Calculated properties

RbO (space group #71), (100) surface plane, 8.3 Å film by SevenNet-l3i5 (machine-learned potential) -> E_surf 0.35 J/m^2
RuIr (space group #12), (100) surface plane, 17.5 Å film by DFT (LDA) (remark: doubtful: it includes the strain energy of another functional's geometry) -> E_surf 2.94 J/m^2
MgSiO3 (space group #12), (100) surface plane, 6.3 Å film by rigid-ion Morse (force field) -> E_surf 0.86 J/m^2
In2PAs (space group #156), (11-20) surface plane, 8.6 Å film by MACE-MPA-0+D3(BJ) (machine-learned potential) -> E_surf 0.65 J/m^2